Calculated properties

| crystal | space group | case | functional | remark | result |
|---|---|---|---|---|---|
| elemental silicon | - | defect pair of Cr at an interstitial site and Al on a lattice site, charge +1, Cs but nearly C3v symmetry, atom: the defect's Al, with 4 Si and 1 Cr as neighbours | HSE06 at r²SCAN's lattice | - | largest wavenumber from the one-atom partial Hessian (rest of the 64-site supercell frozen, one k-point) 449 cm-1 |
| the reaction SiH2Cl2* → SiHCl2* + H* on Si-terminated IrSi(011) (axes b < a < c) precovered with 7.6 Si per nm² | - | 1.57 nm² cell | harmonic transition-state theory on RPBE//rev-vdW-DF2 | a pose with a barely broken bond is lower; an adsorbed state may be short-lived | log10 of the reverse reaction rate per site in s⁻¹ at unit coverages and 300 °C 2.4 |
| a-InGaZnO (In:Ga:Zn = 5:1:6) | - | O atom (of a hydroxyl; neighbours Zn at 2.02 Å (which has 4 O), In at 2.12 Å (5 O), In at 2.37 Å (6 O); H at 0.972 Å; 0.97 Å from the defect) at two interstitial H from a split H2 (charge 0; as one H on metal and a hydroxyl; the metals nearest to either H are Zn at 1.7 Å, Zn at 1.8 Å, In at 2.7 Å, Zn at 2.7 Å and Zn at 2.7 Å) | r²SCAN ΔSCF | a learned potential made the glass | O 1s XPS binding energy shift vs. the mean over O atoms in the defect-free film 1.97 eV |
| gaseous RhH(OAc)2 | - | name: bis(acetato)hydridorhodium | binary-encounter-Bethe (BEB) theory on G0W0 levels//ωB97X-D3(BJ) | not checked against measurements | rate coefficient for ionization by electron impact (Maxwell–Boltzmann distribution, k_BT_e = 2 eV) 4.5e-16 m³/s; rate coefficient for ionization by electron impact (Maxwell–Boltzmann distribution, k_BT_e = 3 eV) 3.8e-15 m³/s; rate coefficient for ionization by electron impact (Maxwell–Boltzmann distribution, k_BT_e = 5 eV) 2.6e-14 m³/s; rate coefficient for ionization by electron impact (Maxwell–Boltzmann distribution, k_BT_e = 10 eV) 1.4e-13 m³/s |
| initially bare amorphous HfO₂, then with 10.0 HBr per nm² added | - | recoil ejection of H3O from the surface, 6.074 eV recoil of H₃O as a whole along the outward surface normal, no covalent bonds to the surface, O 1.36 Å below the highest atom, 1.19 nm² cell, 0 K, single trajectory | r²SCAN molecular dynamics | a learned potential made the glass | F_restoring on H₃O at t = 49.96 fs 0.86 eV/Å; F_restoring on H₃O at t = 58.13 fs 0.79 eV/Å; F_restoring on H₃O at t = 67.2 fs 0.68 eV/Å; F_restoring on H₃O at t = 76.55 fs 0.64 eV/Å |
| cubic yttrium sesquioxide | - | defect pair of Y-site Si and Y-site Al, charge 0, spin 1/2, on the Y site with 6 O at a mean 2.28 Å and the Y site with 6 O at a mean 2.28 Å, about C1 symmetry, nucleus: O with 1 Si at 1.66 Å and 3 Y at 2.47 to 2.79 Å, 2.72 Å from the atom with the most spin | DFT-HSE06 | this charge is never the stable one | ¹⁷O Fermi contact term -35.4 MHz; axial component of the ¹⁷O hyperfine tensor, (A∥ − A_iso)/2 -1.95 MHz; ¹⁷O quadrupole coupling constant -4.00 MHz; ηQ 0.18; Voronoi spin population of the atom 0.051 electrons; s-projected spin magnetization within the atom's PAW sphere 0.004 electrons |
| a-InGaZnO (In:Ga:Zn = 2:3:1) | - | In atom (bonded to 6 O at 2.14 to 2.56 Å), melt-quench model no. 5, without defects | LAK on r²SCAN geometries | such values missed their lab check, which had only other elements; a learned potential made the glass | ¹¹⁵In C_Q 260 MHz |
| low quartz (silicon(IV) oxide) | - | defect pair of Li at an interstitial site and Si-site Ga, charge +1, spin 1/2, about C1 symmetry, nucleus: Si with 4 O at 1.59 to 1.70 Å, 1.7 Å from the atom with the most spin | r²SCAN on HSE06 geometries | HSE06, which gave the structure, may spread the hole too far; the isotropic part lacks core polarization | A_iso(²⁹Si) 30.3 MHz; ²⁹Si dipolar hyperfine coupling T (A∥ = a_iso + 2T) 0.50 MHz |
| C₂H₅ adsorbed on (CH₃)₃CN-precovered Mo(110) with 2.9 (CH₃)₃CN per nm² | - | lateral cell area: 1.75 nm² | r²SCAN+rVV10//rev-vdW-DF2 | the same calculation in rev-vdW-DF2 missed its lab check on clean surfaces | formation energy (reference species: CH₄(g), H₂(g)) 0.68 eV |
| •N≡Si2Ga dangling bond with an added F, near the interface of Si₃N₄ on polar-face Al₀.₂₅Ga₀.₇₅N | - | a-Si₃N₄, 1.3 Å from interface 1 on metal-polar Al₀.₂₅Ga₀.₇₅N(0001) | DFT-HSE06 | one site in one model; one charge is only metastable; the glass itself may hold the carrier; a lower structure may be missing; the passivant also bonds to other atoms; the passivant doesn't stay bonded at the defect; the defect moves or rebonds away from this site; this method missed its lab check | Et − Ev (0/-1), Al₀.₂₅Ga₀.₇₅N 0.52 eV |
| a-InGaZnO (In:Ga:Zn = 1:3:6) | - | Ga atom (bonded to 4 O; 3.04 Å from the defect) at an O vacancy holding one H (charge +1; as H on metal; the missing O was bonded to 1 Ga and 3 Zn; nearest metals Zn at 1.6 Å, Ga at 2.3 Å, Zn at 2.5 Å, Ga at 3.0 Å and Zn at 3.2 Å) | HSE06 on r²SCAN geometries | such values missed their lab check; a learned potential made the glass | nuclear quadrupole coupling constant C_Q of ⁷¹Ga -16.0 MHz |
| magnesium aluminium oxide spinel | Fd3̄m | Al-site Zr | DD-RSH-CAM | this method missed its lab check on levels | zero-phonon transition energy for hole capture by the q = 0 defect 7.12 eV; lattice relaxation energy for hole capture by the 0 charge state 1.30 eV; average phonon energy ⟨ħω⟩ for hole trapping at a defect of charge 0 81 meV; HR factor S, lower limit (h⁺ capture, charge state 0) 16.0; classical hole capture barrier from the configuration coordinate diagram (initial charge 0) 6.48 eV; luminescence band maximum for radiative capture of a hole by the defect with charge 0 5.82 eV |
| N₂O* → NO* + N* on Ir(111) precovered with 2.9 PF₃/nm² | - | lateral cell area: 1.03 nm² | optB88-vdW//rev-vdW-DF2 | the same calculation in rev-vdW-DF2 missed its lab check on clean surfaces' barriers; the barrier may be too high, as the path starts above the reactants' lowest state; the saddle has no imaginary mode on a rigid slab; an earlier saddle may be higher | Ea from the adsorbed reactant 0.50 eV; ETS − E(separately adsorbed products) 1.59 eV; transition-state energy relative to the gas-phase reactant -0.20 eV; ΔΔE_TS (covered − clean, each vs. gas phase) 0.01 eV |
| an O vacancy with added Cl near the interface of amorphous HfO2 on amorphous SiO2 | - | 5.5 Å into the amorphous HfO2 from interface 1 | TASK | one site in one model; shallow levels aren't counted; includes a wider rearrangement of the stack; its depth differs with its charge | stable defect charge at EF − EV = 0, with EV that of a-HfO₂ 1 e; stable defect charge for the Fermi level at the bottom of the conduction band of amorphous HfO₂ -1 e |
| abstraction SiH₂I₂(g) + O(g) → SiHI₂(g) + OH(g) | - | - | CCSD(T)//ωB97X-D3(BJ) | - | 298 K reaction enthalpy -59.2 kJ/mol |
| ordered Hf₀.₅Zr₀.₅O₂ | Pc | defect pair of Hf-site Ta and Hf-site Sr, polar orthorhombic phase, Hf and Zr in alternate (001) planes, charge 0, spin 1/2, about C1 symmetry, nucleus: Sr with 8 O at 2.32 to 3.05 Å, part of the defect, 2.33 Å from the atom with the most spin | r²SCAN on HSE06 geometries | this charge is never the stable one; the isotropic part lacks core polarization | a_iso(⁸⁷Sr) -24.3 MHz; axial hyperfine constant b(⁸⁷Sr) (with A∥ = a + 2b) -6.93 MHz |